DFT results

Formula	Space group	System	Theory	Remark	Result	measured
TiGeO₄	Cmmm, orthorhombic	(010)-oriented surface, 6.5 Å film	BLYP	-	electron affinity χ 5.74 eV	-
vanadium nitride (VN)	-	(112̄0)-oriented film, about 8 Å thick, with Ti for the outermost V	GGA-PBEsol	-	average DOS within approximately ±0.2 eV of the Fermi level 0.472 states/eV per atom; DOS spin polarization near EF 38.03 %; highest spin magnetic moment among all atomic sites 0.360 Bohr magnetons	-
ZrIn₃CN₃	Pm3̄m, cubic	-	GGA-PBEsol	-	ΔE_mix vs. Pm3̄m In₄CN₃ and Pm3̄m Zr₄CN₃ 54.86 meV per atom	-
CaHfO₂Te	I4mm, tetragonal	(100)-oriented surface, 7.6 Å film	r²SCAN	-	electron affinity χ 1.73 eV	-
diaspore (HAlO2)	Pnma	(110) surface, 5.5 Å film	PBE+D4	doubtful: it includes the strain energy of another functional's geometry	E_surf 1.44 J m-2	HAlO2 (boehmite, Cmcm): mean surface energy 0.5 J/m² (surface enthalpy)
zirconium nitride (Zr₂N)	P4₂/mnm, tetragonal	(001)-oriented surface, 8.2 Å film	GGA-PBEsol	-	average DOS within approximately ±0.2 eV of the Fermi level 0.903 states/eV per atom	-
indium aluminum nitride (In₂AlN₃)	Cmc2₁, orthorhombic	(100)-oriented surface, 15.4 Å film	GGA-PBE	-	E_surf 1.43 J m-2	-
silver chloride (AgCl)	P6₃mc, hexagonal	(101̄0)-oriented surface, 10.9 Å film	GGA-PBEsol	-	E_surf 0.01 J m-2	-